{"formula": "BFN2Sr2(011) surface", "sg": "Pnma", "xc": "r2SCAN meta-GGA", "surface energy per unit area [J/m^2]": 0.81}
{"formula": "Mo2O9Zn3(101) surface", "sg": "P2_1/m", "xc": "r2SCAN meta-GGA", "surface energy per unit area [J/m^2]": 0.44}
{"formula": "Cu2RbS2Se2V", "sg": "Ama2", "xc": "r2SCAN meta-GGA", "E_form [eV per atom]": -0.92}
{"formula": "AlKP2(100) surface", "sg": "C222_1", "xc": "r2SCAN meta-GGA", "IP [eV]": 2.00}
{"formula": "β-Ga2Se3", "sg": "Cc", "experimental value": "band gap 2.04 eV (β, 77 K, indirect, electroabsorption)", "xc": "HSE06 hybrid DFT", "computed energy gap [eV]": 2.12}
{"formula": "Sr4Hf3O10", "sg": "I4/mmm", "case": "(100) surface", "xc": "r2SCAN meta-GGA", "surface energy per unit area [J/m^2]": 1.17}
{"formula": "scheelite CaO4W", "xc": "HSE06 hybrid DFT", "computed minimum vertical gap between the valence and conduction bands [eV]": 5.71}
{"formula": "Y2Mn3Al9", "sg": "Cmcm", "xc": "r2SCAN meta-GGA", "modulus of rigidity [GPa]": 65, "Young's modulus E [GPa]": 159}
{"formula": "Te2TiZr2", "sg": "I4/mmm", "xc": "r2SCAN+rVV10", "E_form [eV per atom]": -0.81}
{"formula": "Ta3IrGe2C", "sg": "Fd-3m", "xc": "DFT (PBEsol)", "atomic volume [Å^3/atom]": 14.2}
{"formula": "CoMn7O48Se8Sr8", "sg": "P312", "xc": "r2SCAN+U", "atomic volume [Å^3/atom]": 12.5}
{"formula": "Fe2N4O13", "sg": "C2", "xc": "r2SCAN+U+rVV10", "atomic volume [Å^3/atom]": 11.9}